* GeO2 on Ge(001), Ge atom (bonded to 4 O at 1.74 to 1.76 Å; 5.4 Å into the amorphous GeO2 from the interface) in a stack: HSE06 (remark: one small model of the interface) net charge on Ge from ground-state IAO population analysis 1.66 e